CaY3Mg6 (P21/m) was studied in DFT-r2SCAN, where its bulk modulus equals 38 GPa.